Simulation summary

r²SCAN+SOC gives Eu₂NiPdZn₂Al₄ (space group Amm2, no. 38) (remark: doubtful: it includes the strain energy of another functional's geometry) a ΔH_mix relative to EuNiZnAl₂ (I4mm) and EuPdZnAl₂ (I4mm) of -0.173 meV atom⁻¹.